First-principles data

formula, symmetry, method, remark, total magnetic moment per atom [μB per atom]
YInRu2O7, Imma, v2-sregTM, not the ground state, 0.36